We ran r2SCAN on PaMn2 in Fd-3m and found that its formation energy is -0.02 eV/atom.